Calculated properties

[r²SCAN] TaSr₅N₄F₂ (Amm2, #38): hole mass (along c) = 0.92 m_e, hole mass (along b) = 1.4 m_e, hole mass (along a) = 6.7 m_e
[r²SCAN+rVV10 with HSE06 band edges] Cmcm BaZnOS(010) on Fd-3m Ge(100) (remark: this method missed its lab check): valence offset (film less substrate) = -3.16 eV, conduction offset (film less substrate) = -0.45 eV
[r²SCAN with HSE06 band edges] LaVO4 (P21/c), interstitial V: transition level below conduction band (0/-1) = 0.73 eV
[r²SCAN shifted to the HSE06 gap] RbO₆ (C2/c, #15): refractive index at 589 nm = 1.20
[r²SCAN+U+rVV10] VTl₂Cl₆ (I4/mmm, #139): hole mass (in the ab plane) = 2.8 m_e, hole mass (along c) = 6.6 m_e
[r²SCAN] IrNb₂Ti₈ (C2/m, #12): quadrupole coupling size (Ir) = 85.7 MHz, highest NQR line (Ir) = 45.7 MHz
[r²SCAN+rVV10 with HSE06 band edges] P4/nmm BaZrN2(001) on I4mm Pb2ZrTiO6(110) [perovskite (100)] (remark: this method missed its lab check): conduction offset (film less substrate) = -0.42 eV
[HSE06+SOC] C₁₂H₂AgBr₂N₄ (P-1, #2): undoped Seebeck coefficient with scattering by density of states (300 K) = -125 μV/K
[DD-RSH-CAM] Cu2CdSiTe2Se2 (Fmm2), Se vacancy: transition level above valence band (+2/0) = 0.10 eV, transition level below conduction band (+2/0) = 1.36 eV
[r²SCAN+SOC] AlFe₂B₂ (P4/mbm, #127): orbital moments (spins along c, Fe) = 0.012 μB, orbital moments (spins along c, B) = -0.001 μB, orbital moments (spins along a, Fe) = 0.013 μB, orbital moments (spins along a, B) = -0.003 μB
[r²SCAN+SOC] GaPt₉Mn₂ (P4/mmm, #123): orbital moments (spins along c, Mn) = 0.022 μB, orbital moments (spins along a, Mn) = 0.025 μB
[r²SCAN+SOC] PtNi₅ (P-62m, #189): magnetic anisotropy constant = -9.41 MJ/m³, magnetic anisotropy energy = -0.81 meV per magnetic atom
[r²SCAN] OsLa₂NaO₆ (P2₁/c, #14): field gradient Vzz (Os) = 2.53 ×10²¹ V/m², field gradient's asymmetry (Os) = 0.52, quadrupole coupling size (Os) = 52.6 MHz, highest NQR line (Os) = 27.5 MHz
[r²SCAN] AuPt₆Ni₂ (C2/m, #12), gold-197 Mössbauer spectra: quadrupole splitting (Au) = -1.28 mm/s, field gradient Vzz (Au) = -10.9 ×10²¹ V/m², field gradient's asymmetry (Au) = 0.82
[r²SCAN] Al₂PtSc (Cmcm, #63): field gradient Vzz (Pt) = 12.1 ×10²¹ V/m², field gradient's asymmetry (Pt) = 0.08
[r²SCAN+SOC] B2 AlCo: magnetic anisotropy constant = 0.11 MJ/m³, magnetic anisotropy energy = 0.015 meV per magnetic atom